First-principles data

Ti2Nb3 (I4/mmm, No. 139); DFT-r2SCAN; density 7.00 g/cm³; energy above competing phases 75 meV/atom; cohesive energy 5.66 eV/atom; states at Fermi level 1.47 per eV per atom
RbNa2CrO4 (I-42m, No. 121); r²SCAN+U; density 3.31 g/cm³; energy above competing phases 6 meV/atom
Hg2CdS3 (Cc); DFT-r2SCAN; density 6.54 g/cm³; energy above competing phases 24 meV/atom; cohesive energy 2.22 eV/atom
AsHS2 (Pna21, No. 33); DFT-r2SCAN; density 2.74 g/cm³; energy above competing phases 2 meV/atom; cohesive energy 2.95 eV/atom
ordered Mg0.8Zn0.2Se (P21, No. 4); DFT-r2SCAN; density 3.62 g/cm³; energy above competing phases 8 meV/atom; cohesive energy 3.44 eV/atom
PbTi2O6 (C2/m, No. 12); DFT-r2SCAN; density 6.10 g/cm³; energy above competing phases 17 meV/atom; cohesive energy 5.77 eV/atom
GdPd2Si (Pnma, No. 62); DFT-r2SCAN; density 9.28 g/cm³; energy above competing phases -9 meV/atom; cohesive energy 5.18 eV/atom; states at Fermi level 0.40 per eV per atom
BiSc3Te2 (Immm, No. 71); r²SCAN+rVV10; density 6.44 g/cm³; energy above competing phases 50 meV/atom; cohesive energy 4.50 eV/atom; states at Fermi level 0.62 per eV per atom
La5NiPb3 (P63/mcm, No. 193); DFT-r2SCAN; density 7.87 g/cm³; energy above competing phases 42 meV/atom; cohesive energy 4.32 eV/atom; states at Fermi level 0.78 per eV per atom
rock-salt ZrC (Fm-3m, No. 225); DFT-r2SCAN; density 6.56 g/cm³; energy above competing phases -65 meV/atom; cohesive energy 7.65 eV/atom; states at Fermi level 0.13 per eV per atom; vs experimental value: density 6.44 g/cm³, cohesive energy 1530 kJ/mol (B1)
Fe2Ga3 (P-3m1); DFT-r2SCAN; density 7.24 g/cm³; energy above competing phases 9 meV/atom; cohesive energy 3.67 eV/atom; states at Fermi level 0.30 per eV per atom
ThWSi2 (Pnma); DFT-r2SCAN; density 10.30 g/cm³; energy above competing phases 2 meV/atom; cohesive energy 6.30 eV/atom; states at Fermi level 0.47 per eV per atom
CaRh2O4 (Pnma, No. 62); DFT-r2SCAN; density 6.79 g/cm³; energy above competing phases -45 meV/atom; cohesive energy 5.12 eV/atom
AgCuF4 (P21/c, No. 14); r²SCAN+U; density 5.19 g/cm³; energy above competing phases 19 meV/atom
CuMg2InS4 (I-42m, No. 121); DFT-r2SCAN; density 3.36 g/cm³; energy above competing phases 28 meV/atom; cohesive energy 3.82 eV/atom
LiV4O10 (P21, No. 4); r²SCAN+U; density 3.28 g/cm³; energy above competing phases 28 meV/atom
MgZrO3 (R3c); DFT-r2SCAN; density 4.73 g/cm³; energy above competing phases 48 meV/atom; cohesive energy 6.57 eV/atom
CuPt-ordered Ga0.5Al0.5As; r²SCAN+rVV10; density 4.53 g/cm³; energy above competing phases 4 meV/atom; cohesive energy 3.74 eV/atom
ScCu4Sn (F-43m, No. 216); DFT-r2SCAN; density 7.95 g/cm³; energy above competing phases 98 meV/atom; cohesive energy 4.02 eV/atom; states at Fermi level 0.64 per eV per atom
pyrochlore Lu2V2O7; DFT-r2SCAN; density 7.72 g/cm³; energy above competing phases 45 meV/atom; cohesive energy 6.66 eV/atom
Sr3Ga3Al (C2/m, No. 12); r²SCAN+rVV10; density 4.30 g/cm³; energy above competing phases 27 meV/atom; cohesive energy 3.13 eV/atom; states at Fermi level 0.49 per eV per atom
Ba8In2Ga (P-1); DFT-r2SCAN; density 4.69 g/cm³; energy above competing phases 13 meV/atom; cohesive energy 2.51 eV/atom; states at Fermi level 0.41 per eV per atom
Cu5FeO8 (F-43m, No. 216); r²SCAN+U; density 5.90 g/cm³; energy above competing phases 84 meV/atom
SrGa2O4 (P21/c); DFT-r2SCAN; density 4.81 g/cm³; energy above competing phases -17 meV/atom; cohesive energy 5.15 eV/atom
scheelite-type TlReO4; DFT-r2SCAN; density 6.89 g/cm³; energy above competing phases -171 meV/atom; cohesive energy 5.16 eV/atom; vs experimental value: TlReO4 (phase not stated): density 6.89 g/cm³
Pd2Au7 (C2/m); DFT-r2SCAN; density 17.39 g/cm³; energy above competing phases -1 meV/atom; cohesive energy 3.66 eV/atom; states at Fermi level 0.29 per eV per atom
SrMg2Ga2N4 (Cm); r²SCAN+rVV10; density 4.81 g/cm³; energy above competing phases -31 meV/atom; cohesive energy 4.31 eV/atom; vs experimental value: SrMg2Ga2N4 (tetragonal, I4/m): density 4.77 g/cm³ (173 K, calculated from X-ray cell)
Pd8GaGe2 (C2/m, No. 12); DFT-r2SCAN; density 10.69 g/cm³; energy above competing phases 29 meV/atom; cohesive energy 4.41 eV/atom; states at Fermi level 0.40 per eV per atom
MgV4O10 (Amm2, No. 38); r²SCAN+U; density 3.18 g/cm³; energy above competing phases 67 meV/atom
Sc4GaS3 (I4/mmm, No. 139); DFT-r2SCAN; density 3.87 g/cm³; energy above competing phases 23 meV/atom; cohesive energy 5.23 eV/atom; states at Fermi level 0.25 per eV per atom
ordered Ta0.75Nb0.25VO5 (Pm, No. 6); r²SCAN+rVV10; density 4.21 g/cm³; energy above competing phases 6 meV/atom; cohesive energy 6.68 eV/atom
KPtPb4 (Immm); DFT-r2SCAN; density 8.36 g/cm³; energy above competing phases 14 meV/atom; cohesive energy 3.22 eV/atom; states at Fermi level 0.32 per eV per atom